Compound; Space group; Case; Functional; Remark; Result
Ti6RuFe; I4/mmm; (100) surface, 10.6 Å film; DFT-HSE06; -; density of states within about 0.2 eV of the Fermi level 0.759 states/eV per atom
PtAl3; Pnma; -; r²SCAN+rVV10; -; volume 16.2 Å³ per atom
tetragonal perovskite strontium hafnate; -; Ti on the Sr site (TiSr), on 1 of 8 sublattice sites; DFT-PBEsol; -; "net spin moment of the cell 2.001 μB; largest spin moment on one atom 1.542 μB"
NiPt2Ti2ZrGe3; Cm; -; DFT-PBEsol; -; "longitudinal speed of sound in a polycrystal 5.234 km/s; transverse speed of sound in a polycrystal 2.751 km/s; elastic Debye temperature 355.6 K"
Cd2MgTe2Se; P1; -; r²SCAN0; doubtful: it includes the strain energy of another functional's geometry; energy of mixing from MgCd2Te3 and MgCd2Se3 in the Cc structure 13.9 meV/atom
AlNiPdHf; P-3m1; -; MACE-MPA-0 (machine-learned potential); -; "elastic constant C44 49.75 GPa; Poisson's ratio (Hill average) 0.333; longitudinal speed of sound in a polycrystal 4.916 km/s; transverse speed of sound in a polycrystal 2.460 km/s; elastic Debye temperature 327.6 K"
CoRh2Mo; I4/mmm; -; PET-OMat-S (machine-learned potential); -; energy of formation -0.13 eV per atom
Pd3PtNi4Ge2Ti2; I4mm; -; optPBE-vdW; doubtful: it includes the strain energy of another functional's geometry; energy of mixing from Pd2Ni2GeTi and Pt2Ni2GeTi in the P4mm structure -20.59 meV/atom
WAl5; P6322; Sb substituting for Al (site 1 of 3), 1 in 30; vdW-DF-C09; doubtful: it includes the strain energy of another functional's geometry; substitution energy 1.92 eV
GaNi4Sc4Si3; P2/m; -; AM05; doubtful: it includes the strain energy of another functional's geometry; energy of mixing from ScNiGa and ScNiSi in the Imma structure 3.999 meV/atom
SnPb2ZnSe2S2; P21/m; -; DFT-PBEsol; -; volume 25.7 Å³ per atom
Nb2Hf2CN2(010) surface; Imm2; film thickness 8.9 Å; DFT-PBEsol; -; work function 3.31 eV
In3Ga2N5; Cm; -; DFT (LDA); -; computed gap between filled and empty levels 0.000 eV
La3RhNi2Sn3; P-62m; (10-10) surface, 6.4 Å film; BEEF-vdW; -; work function 2.85 eV
Ge2Bi3SbTe8; Pm; -; rev-vdW-DF2; -; energy of formation -0.17 eV per atom
Ga5Co2La(010) surface; Immm; film thickness 17.1 Å; DFT-HSE06; -; density of states within about 0.2 eV of the Fermi level 0.361 states/eV per atom
Li3NaFr2P2; Pm; -; DFT-r2SCAN; doubtful; hole mass (harmonic mean over directions) 0.573 m_e
SnIrSe; P21/c; -; DFT-HSE06; doubtful: it includes the strain energy of another functional's geometry; energy of formation -0.53 eV per atom
RuTi; -; (110) thin film, about 9 Å thick, with aluminum in place of the outermost titanium; WC; -; density of states within about 0.2 eV of the Fermi level 0.617 states/eV per atom
RbLiZnO2; C2/m; (110) surface, 12.7 Å film; HISS; doubtful: it includes the strain energy of another functional's geometry; surface energy 0.88 J/m²
YSc2InN; P4/mmm; neutral In vacancy, 30-atom cell; DFT-HSE06; -; density of states within about 0.4 eV of the Fermi level 0.531 states/eV per atom
PbLa(001) surface; I41/amd; film thickness 16.6 Å; r²SCAN+SOC; -; density of states within about 0.2 eV of the Fermi level 0.687 states/eV per atom
CuSrAsF(100) surface; P4/nmm; film thickness 10.2 Å; PET-MAD-S 1.6 (machine-learned potential); -; surface energy 0.78 J/m²
ZrSSe; P2/m; sheet, 2 layers; HSE06+D3; -; electron affinity 5.20 eV
La2Ni3IrGe4; Cmm2; In substituting for Ge (next to 2 Ir and 2 Ni), 1 in 12; BEEF-vdW; -; density of states within about 0.4 eV of the Fermi level 0.698 states/eV per atom
Hg4S2SeTe; I-42m; As substituting for Te, 1 in 4; DFT-HSE06; doubtful: it includes the strain energy of another functional's geometry; substitution energy 1.39 eV
ZnBeTe2(010) surface; Pmc21; film thickness 7.1 Å; DFT-HSE06; -; computed band gap 2.84 eV
vanadium aluminum carbide MAX phase; P63/mmc; Mn on the vanadium site (Mn_V), on 1 of 16 sublattice sites; AM05; -; density of states within about 0.4 eV of the Fermi level 0.591 states/eV per atom
MoWSnSe5S; Cm; -; HSE06+D3(BJ); -; computed band gap 0.39 eV
VNbO5; Pnma; Ga on the vanadium site (Ga_V), on 1 of 4 sublattice sites; DFT-r2SCAN; -; "lattice constant a 12.01 Å; lattice constant b 5.586 Å; lattice constant c 7.003 Å; mean distance from the doped site to its 4 nearest neighbours 1.810 Å; change in volume per atom 1.748 %"
Ag3MnF7; Cm; -; DFT-HSE06; -; net moment 0.27 μB per atom
Pa3P4; I-43d; neutral interstitial H (H_i), protactinium-rich, 28 atoms/cell; MACE-MPA-0 (machine-learned potential); -; defect formation energy 0.41 eV